First-principles data

ReAuAgCl6 [R3]; rev-vdW-DF2; largest spin moment on one atom: 2.215 μB
Zn2HfSnO6 [R3]; SevenNet-0 (machine-learned potential); formation energy: -2.1 eV/atom
Pd2BaAs2 [C2/m]; PBEsol; density of states within about 0.2 eV of the Fermi level: 0.471 states/eV per atom
GePbCSn [P-4m2], biaxial ε∥ = -2.4%, (001) plane; LDA (remark: doubtful); density of states within about 0.2 eV of the Fermi level: 0.226 states/eV per atom
AlBNP [P-6m2]; PET-MAD-S 1.6+D3(BJ) (machine-learned potential); shear modulus (Hill average): 48.88 GPa; Young's modulus (Hill average): 122.4 GPa; elastic constant C11: 454.3 GPa; elastic constant C12: 160.0 GPa; elastic constant C13: -6.50 GPa; elastic constant C33: 31.79 GPa
GaInCu2O4 [C2/m], at 2.5 GPa; r2SCAN; longest distance from In to its first shell of neighbours: 2.166 Å; change in volume: -1.631 %
CoRu3 [Imm2], uniaxial strain ε = -3% along [010]; PBEsol; net magnetic moment: 0.2 μB/atom
GaTe, nanosheet; PBEsol; mean distance to the nearest neighbour: 2.546 Å; height between the outermost atoms: 4.975 Å; lattice constant a: 4.053 Å; mean distance from the Te site to its 3 nearest neighbours: 2.664 Å